crystal  system  method  remark  angle of emergence of the backscattered Ar from the normal [deg]  scattering angle θ of reflected argon (from the direction of incidence) [deg]
(100)-oriented Si₀.₅Ge₀.₅ (2×1 surface reconstruction, termination of 1 Cl/dimer atom)  one impact of a neutral 50 eV Ar atom, incident at 75° from the normal, on a line that passes 1.96 Å from Cl 2.0 Å above the top and 1.78 Å from Cl 1.9 Å above the top, slab at 0 K  r2SCAN molecular dynamics  not checked against measurements; one trajectory, not a mean  78  27
amorphous SiO2 with 4.1 Si-CH3 per nm²  one impact of a neutral 15 eV Ar atom, incident along the normal, aimed at a point 0.1 Å from the middle of the widest gap between the top atoms, on a line that passes 1.83 Å from O 1.7 Å below the top and 1.53 Å from O 2.5 Å below the top, slab at 0 K  r2SCAN molecular dynamics  not checked against measurements; one trajectory, not a mean; a learned potential made the glass  21  159